Computed values

Calculations on a substitutional Ag impurity in diamond cubic Si (charge +1, spin 1, about Cs symmetry, nucleus: Ag with 4 Si at 2.47 to 2.54 Å, part of the defect, 2.49 Å from the atom with the most spin) with HSE06 (remark: transition-metal guests' couplings missed their lab check; the ground state is unsure; the orbital term is left out, and may be large) yield a ¹⁰⁷Ag dipolar hyperfine coupling T (A_∥ = a_iso + 2T) of 9.15 MHz. With DD-PBE0 on HSE06 geometries, we obtain for Ag on C's site in C (Fd-3m) (charge +2, spin 1/2, about C3v symmetry, nucleus: Ag with 12 C at 1.89 to 2.56 Å, part of the defect, 1.89 Å from the atom with the most spin) (remark: transition-metal guests' couplings missed their lab check; the orbital term is left out, and may be large) a ¹⁰⁷Ag dipolar hyperfine coupling T (A_∥ = a_iso + 2T) of -36.4 MHz.